We ran HSE06-D3(BJ)//r2SCAN+rVV10 with a ωB97M-V cluster correction on the etch step (*Ge)SiHF2 + HF(g) → *GeH + SiHF3(g) (HF breaking the last Si-Ge back bond) on Ge(111), with one H on each top Ge atom (1.25 nm² cell) (remark: r2SCAN+rVV10 missed its lab check on barriers) and found that its activation energy from the adsorbed state is 1.51 eV, its saddle-point energy relative to the separated-reactant asymptote is 1.29 eV and its reverse barrier from the adsorbed products is 2.73 eV. When the etch step (*Si)SiH2F → *SiH + SiHF(g) (SiHF leaving) on H-terminated Si(111) with one H per top-layer Si atom (1.15 nm² slab cell) is calculated with HSE06-D3(BJ)//r2SCAN+rVV10 (remark: r2SCAN+rVV10 missed its lab check on barriers; the products lie above the transition state; the saddle covers only part of the step; the saddle may be that of another motion), the barrier height is 2.03 eV and the overall activation barrier including product desorption (maximum energy increase from any state to a subsequent one) is 2.59 eV.